{"compound": "Pt", "space_group": "Fm-3m, No. 225", "system": "substrate-free layer, 2.94 nm thick, parallel to the (111) plane, 13 atomic layers, 300 K, current along [1-21]", "method": "PBEsol + non-self-consistent spin-orbit coupling", "remark": "not checked against measurements", "width-normalized ballistic conductance [G₀/nm]": 56.5, "ballistic conductance per unit area [×10¹⁵ S/m²]": 1.49, "conductance per unit cross section relative to bulk in the ballistic limit": 0.840, "conductivity normalised by its bulk value at the same constant τ": 0.739}
{"compound": "perovskite SrTiO₃:Ga,F (1 Ga_Ti + 1 F_O per 4 f.u.)", "system": "lowest arrangement found, stress-free, space group Pm, pseudocubic axes a ≤ b ≤ c", "method": "PBEsol on r2SCAN+rVV10 geometries", "remark": "this method missed its lab check", "electronic dielectric constant along a": 5.47, "high-frequency dielectric constant along b": 5.41, "high-frequency dielectric constant along c": 5.06}
{"compound": "(100)-oriented Si₀.₅Ge₀.₅ with every surface dimer passivated as Si–OH and Ge–H, on alternate sides of the dimer row", "system": "etch step (*Ge)(*GeH)(*Si)Si(OH) + HF(g) + HF(g) → (*GeH)(*Si)SiF(OH) + *GeH + HF(g) (HF breaking the Si-Ge back bond, with a second HF as the proton's relay), at the Si that starts bonded to O at 1.66, Si at 2.36, Ge at 2.39 and Ge at 2.47 Å, whose 2.39 Å bond breaks, 1.22 nm² cell", "method": "r2SCAN+rVV10", "remark": "one random arrangement of the alloy", "change in surface-normal dipole per cell at the TS vs. the pre-reaction surface (outward positive) [e Å]": -0.58, "partial atomic charge (Hirshfeld) of the reacting Ge in the transition structure [e]": 0.05, "partial atomic charge (Hirshfeld) of the reacting Si in the transition structure [e]": 0.23, "Δμ⊥ per cell (outward positive, post-step minus pre-step surface, any gas product gone) [e Å]": -0.11}
{"compound": "Zn at the Σ19 (116)[1-10] symmetric tilt grain boundary in bcc Mo", "system": "most stable interstitial site, one solute atom per 0.61 nm²", "method": "r2SCAN meta-GGA", "remark": "this method missed its lab check", "E_seg relative to a substitutional site in bulk Mo (negative if bound) [eV]": -0.21}
{"compound": "a-SiCN:H with 21 at.% H (modeled as Si₄₆N₃₂C₂₆H₂₈)", "system": "reaction Si-C + H2O → Si-OH + H-C of one molecule with one Si-C bond, at one 1.92 Å bond picked for a low transition state, with the attacked Si bonded to 1 H, 1 N and 2 C, and the leaving C to 1 H and 3 Si at angles of 97°, 112° and 133° to the bond, before the molecule comes", "method": "r2SCAN+rVV10", "remark": "the glass is a bond-switching model", "atoms-in-molecules (AIM) charge on the Si undergoing attack [e]": 2.80, "q_Bader(leaving C) [e]": -2.11}
{"compound": "O_i defect in amorphous In-Zn oxide, cation ratio In:Zn = 1:1", "system": "at a site where it rests at charge 0 as a peroxide ion, with O bonded to Zn at 2.04 Å, In at 2.21 Å, Zn at 2.27 Å, and O bonded to Zn at 2.07 Å, In at 2.17 Å, Zn at 2.28 Å", "method": "HISS", "remark": "a learned potential made the glass; not checked against measurements, and a related check on crystals missed; one site in one model", "(0/2−) charge transition level below the CBM [eV]": 0.90, "(0/2−) charge transition level above the VBM [eV]": 1.93}
{"compound": "InGaZnO₄ quenched into the amorphous state at 3 K ps⁻¹", "system": "O atom (bonded to 3 In and 1 Zn; 2.66 Å from the defect) at an O vacancy holding one H (charge +1; as H on metal; the missing O was bonded to 2 Ga and 1 Zn; nearest metals Ga at 1.8 Å, Ga at 2.0 Å, Zn at 2.7 Å, Zn at 2.9 Å and Zn at 3.2 Å)", "method": "HSE06 on r2SCAN geometries", "remark": "such values missed their lab check; a learned potential made the glass", "C_Q (e²qQ/h) of ¹⁷O [MHz]": -1.57}
{"compound": "Ti(NH₂)F₃(ads) → Ti(NH)F₃(ads) + H(ads) on TiN(100) with mixed N/Ti termination", "method": "harmonic transition-state theory on optB88-vdW//rev-vdW-DF2", "remark": "the same calculation in rev-vdW-DF2 missed its lab check on barriers", "lg(k_fwd/s⁻¹) at 200 °C": -1.1, "lg(k_fwd/s⁻¹) at 300 °C": 1.3, "lg(k_fwd/s⁻¹) at 400 °C": 3.0, "log10 of the reverse rate coefficient in s⁻¹ per surface site at 300 °C, for unit coverages of the reacting species": 6.9}
{"compound": "reaction WF₂Cl₃(g) + e⁻ → WF₂Cl₂⁺(g) + Cl⁻(g) + e⁻", "method": "ωB97M-V//ωB97X-D3(BJ)", "remark": "not checked against measurements", "Eth (thermochemical, 0 K) [eV]": 8.00}
{"compound": "wurtzite AlN with La on 16.7% of the cation sites, with the dopants confined to every second basal plane", "system": "stress-free, Al40La8N48 cell, single domain", "method": "r2SCAN+rVV10", "remark": "not checked against measurements", "piezoelectric coefficient e33 [C/m2]": 1.11, "piezoelectric coefficient e31 [C/m2]": -0.48, "piezoelectric coefficient e15 [C/m2]": -0.57, "e31,eff of a substrate-clamped thin film [C/m2]": -0.83}
{"compound": "β-ZrF₄ (-111) surface", "system": "reaction Zr(OCH3)* + F* + CH3OH(g) → Zr(OCH3)2* + HF(g) at a top Zr atom (originally bonded to 6 F), 1.80 nm² cell", "method": "HSE06-D3(BJ)//r2SCAN+rVV10", "remark": "not checked against measurements", "reaction energy of the ligand's uptake [eV]": 0.30}
{"compound": "amorphous multicomponent oxide with In, Ga and Zn cations in a mole ratio of 10:1:1", "system": "O atom (bonded to 3 In and 1 Zn; 3.35 Å from the defect) at an O vacancy holding two H (charge 0; as two H on metals; the missing O was bonded to 3 In and 1 Zn; nearest metals In at 2.1 Å, In at 2.2 Å, Zn at 2.3 Å, In at 3.1 Å and In at 3.2 Å)", "method": "HSE06 on r2SCAN geometries", "remark": "such values missed their lab check; a learned potential made the glass", "C_Q (e²qQ/h) of ¹⁷O [MHz]": 2.09}